{"formula": "monoclinic Ir16Si15Sb", "sg": "Cm", "xc": "r2SCAN meta-GGA", "E_form [eV atom⁻¹]": -0.69}
{"formula": "orthorhombic NiSr23Ba8O32", "sg": "Pmmm", "xc": "r2SCAN meta-GGA", "E_form [eV atom⁻¹]": -2.79}
{"formula": "Lu2Sn2O7", "sg": "Fd-3m", "xc": "r2SCAN+rVV10", "E_form [eV atom⁻¹]": -2.87}
{"formula": "Li4MnW3O12", "sg": "P1", "xc": "r2SCAN+U", "E_form [eV atom⁻¹]": -2.31}
{"formula": "AuCu3-type In3Y", "xc": "GGA-PBEsol", "E_form [eV atom⁻¹]": -0.49}
{"formula": "tetragonal Ta7Y8Sr16SbO48", "sg": "I4/m", "xc": "r2SCAN meta-GGA", "E_form [eV atom⁻¹]": -3.40}
{"formula": "tetragonal Sn2Ba3", "sg": "P4/mbm", "xc": "r2SCAN meta-GGA", "E_form [eV atom⁻¹]": -0.71}
{"formula": "L12 AuPd3", "xc": "r2SCAN meta-GGA", "E_form [eV atom⁻¹]": -0.06}
{"formula": "rhombohedral PrRbO2", "sg": "R-3m", "xc": "r2SCAN meta-GGA", "E_form [eV atom⁻¹]": -2.77}
{"formula": "Zr5Se2S4", "sg": "C2/m", "xc": "r2SCAN meta-GGA", "E_form [eV atom⁻¹]": -1.67}
{"formula": "Hf2NbTe2", "sg": "I4/mmm", "xc": "r2SCAN+rVV10", "E_form [eV atom⁻¹]": -0.69}
{"formula": "orthorhombic Pd3S", "sg": "Cmcm", "xc": "r2SCAN+rVV10", "E_form [eV atom⁻¹]": -0.27}
{"formula": "orthorhombic FeTaAs", "sg": "Pnma", "xc": "r2SCAN meta-GGA", "E_form [eV atom⁻¹]": -0.26}
{"formula": "W2B", "sg": "Cmcm", "xc": "r2SCAN meta-GGA", "E_form [eV atom⁻¹]": -0.24, "experimental value": "W2B (tetragonal C16 CuAl2-type, I4/mcm): formation enthalpy -65.3 kJ/mol (298 K)"}
{"formula": "triclinic SnZnAg2Se2S2", "sg": "P1", "xc": "r2SCAN+rVV10", "E_form [eV atom⁻¹]": -0.45}
{"formula": "Sc3SbSe2", "sg": "C2/c", "xc": "GGA-PBEsol", "E_form [eV atom⁻¹]": -1.44}